- gaseous bis(tert-butylimido)bis(dimethylamido)molybdenum (Mo(NtBu)2(NMe2)2), C atom (bonded to 3 H and C; one of 6 alike), one molecule in free space: r2SCAN on r2SCAN+rVV10 geometries atoms-in-molecules (AIM) charge on C in the ground state 0.02 e, Bader charge of C with the core hole (hole charge included) -1.09 e
- pristine p(2×2)-reconstructed Si(100) with buckled dimers, C atom (in C6H15O3Si; bonded to 3 H and C; one of 3 alike) of reacted Si(OEt)4 (split into C6H15O3Si (on Si) and C2H5O (on Si)), adsorption density 0.85 nm⁻²: r2SCAN on r2SCAN+rVV10 geometries (remark: other products may be lower) atoms-in-molecules (AIM) charge on C in the ground state -0.03 e, Bader charge of C with the core hole (hole charge included) -1.16 e, Bader electrons gained by the adsorbate upon core-hole creation (overestimates the charge transfer) 0.13, spread of initial-state C 1s binding-energy shifts over like sites (maximum minus minimum) 0.24 eV
- α-cristobalite SiO$_{2}$(101) surface with 4.9 single silanol groups per nm², C atom (in C6H20Hf2N3O3; bonded to 3 H and N; one of 6 alike) of the adsorbed product of the step Hf-O-H* + Hf(NMe2)4 → Hf-O-Hf(NMe2)3* + HNMe2 (earlier: HfCl4 binds at O-H and loses Cl as HCl, then H2O replaces the grafted group's Cl with OH, releasing HCl (three times)), adsorption density 0.61 nm⁻²: r2SCAN on r2SCAN+rVV10 geometries (remark: the product may have lower forms) atoms-in-molecules (AIM) charge on C in the ground state 0.34 e, Bader charge of C with the core hole (hole charge included) -0.72 e, Bader electrons gained by the adsorbate upon core-hole creation (overestimates the charge transfer) 0.08, spread of initial-state C 1s binding-energy shifts over like sites (maximum minus minimum) 0.39 eV
- beta-silicon nitride, C–C complex (C$_{\mathrm{N}}$–C$_{\mathrm{Si}}$), charge -3, on the N site with 3 Si at 1.73 to 1.74 Å, atom: C with 1 C at 1.37 Å, 1 N at 1.46 Å and 1 Si at 1.97 Å, part of the defect: r2SCAN QTAIM atomic charge of C in the ground state -0.18 e
- hydroxylated MgO(111) (13.1 bridging OH/nm²), C atom (in C2F3O2; bonded to 3 F and C) of the adsorbed product of the step OH* + CF3COOH → O2CCF3* + H2O, adsorption density 1.09 nm⁻²: r2SCAN on r2SCAN+rVV10 geometries (remark: the product may have lower forms; less sure, as electrons probably drifted into a level that the hole pulls down) Bader charge of C with the core hole (hole charge included) 0.93 e, Bader electrons gained by the adsorbate upon core-hole creation (overestimates the charge transfer) 0.12
- amorphous HfO2 with 6.7 OH per nm², C atom (in C2F3O2; bonded to 3 F and C) of reacted CF3COOH (split into C2F3O2 (on Hf) and H (on O)), coverage 0.84 per nm²: r2SCAN on r2SCAN+rVV10 geometries (remark: one small patch, and a learned potential made the glass; other products may be lower) atoms-in-molecules (AIM) charge on C in the ground state 1.85 e, Bader charge of C with the core hole (hole charge included) 0.92 e, Bader electrons gained by the adsorbate upon core-hole creation (overestimates the charge transfer) 0.12
- 4H-SiC (space group P63mc), P on Si's site next to interstitial O, 4H polytype, charge -1, on the Si site with 4 C at 1.88 to 1.89 Å: r2SCAN net Bader charge of one carbon atom located 4.1 Å from the centre of the defect -2.72 e, mean Bader charge per atom for 3 Si atoms lying 4.4 Å from the defect center 2.75 e
- Ir(111), with a quarter layer of O in fcc hollows (2×2), C atom (bonded to H and 2 O) of intact adsorbed HCOOH, coverage 0.98 per nm²: r2SCAN on r2SCAN+rVV10 geometries atoms-in-molecules (AIM) charge on C in the ground state 1.62 e, Bader charge of C with the core hole (hole charge included) 0.43 e, Bader electrons gained by the adsorbate upon core-hole creation (overestimates the charge transfer) 0.85
- clean W(110), C atom (in CH3Ga; bonded to 3 H and Ga) of reacted GaMe3 (split into CH3Ga (on W) and 2 × CH3 (on W)), adsorption density 0.88 nm⁻²: r2SCAN on r2SCAN+rVV10 geometries (remark: other products may be lower) atoms-in-molecules (AIM) charge on C in the ground state -0.42 e, Bader charge of C with the core hole (hole charge included) -1.20 e, Bader electrons gained by the adsorbate upon core-hole creation (overestimates the charge transfer) 0.84
- gaseous octafluorocyclobutane (C4F8), C atom (bonded to 2 F and 2 C; one of 4 alike), one molecule in free space: r2SCAN on r2SCAN+rVV10 geometries atoms-in-molecules (AIM) charge on C in the ground state 1.30 e, Bader charge of C with the core hole (hole charge included) 0.41 e
- bare Cu(111), C atom (bonded to H and 2 C; one of 3 alike) of intact adsorbed pyridine, coverage 1.14 per nm²: r2SCAN on r2SCAN+rVV10 geometries atoms-in-molecules (AIM) charge on C in the ground state 0.09 e, spread of initial-state C 1s binding-energy shifts over like sites (maximum minus minimum) 0.29 eV
- clean Ru(0001), C atom (in C2H5Zn; bonded to 2 H, C and Zn) of the adsorbed product of the step ZnEt2 → ZnEt* + Et*, adsorption density 0.99 nm⁻²: r2SCAN on r2SCAN+rVV10 geometries (remark: the product may have lower forms) atoms-in-molecules (AIM) charge on C in the ground state -0.26 e
- bare Rh(111), C atom (in C4H9S; bonded to 2 H and 2 C; one of 2 alike) of reacted BuSH (split into C4H9S (on Rh) and H (on Rh)), coverage 1.01 per nm²: r2SCAN on r2SCAN+rVV10 geometries (remark: other products may be lower) atoms-in-molecules (AIM) charge on C in the ground state 0.03 e, Bader charge of C with the core hole (hole charge included) -1.08 e, Bader electrons gained by the adsorbate upon core-hole creation (overestimates the charge transfer) 0.43, spread of initial-state C 1s binding-energy shifts over like sites (maximum minus minimum) 0.31 eV
- bare AlN(10-10) surface, C atom (in C2H5O; bonded to 3 H and C) of reacted EtOH (split into C2H5O (on Al) and H (on N)), adsorption density 1.08 nm⁻²: r2SCAN on r2SCAN+rVV10 geometries (remark: other products may be lower) atoms-in-molecules (AIM) charge on C in the ground state -0.09 e, Bader charge of C with the core hole (hole charge included) -1.16 e, Bader electrons gained by the adsorbate upon core-hole creation (overestimates the charge transfer) 0.16
- pristine surface of amorphous InGaZnO$_{4}$, C atom (bonded to 3 H and Si; C-Si 1.86 Å; one of 5 alike) of intact adsorbed SiMe3(NHSiMe3), adsorption density 0.86 nm⁻²: r2SCAN on r2SCAN+rVV10 geometries (remark: one small patch, and a learned potential made the glass; a bond of the surface opens) atoms-in-molecules (AIM) charge on C in the ground state -0.76 e, Bader charge of C with the core hole (hole charge included) -1.44 e, Bader electrons gained by the adsorbate upon core-hole creation (overestimates the charge transfer) 0.11, spread of initial-state C 1s binding-energy shifts over like sites (maximum minus minimum) 0.23 eV
- clean Mo(110), C atom (bonded to 3 H and Al, and to Mo of the surface; one of 3 alike) of intact adsorbed AlMe3, adsorption density 0.89 nm⁻²: r2SCAN on r2SCAN+rVV10 geometries (remark: at best metastable, as a reacted form is lower) atoms-in-molecules (AIM) charge on C in the ground state -0.77 e, Bader charge of C with the core hole (hole charge included) -1.41 e, Bader electrons gained by the adsorbate upon core-hole creation (overestimates the charge transfer) 0.65, spread of initial-state C 1s binding-energy shifts over like sites (maximum minus minimum) 0.05 eV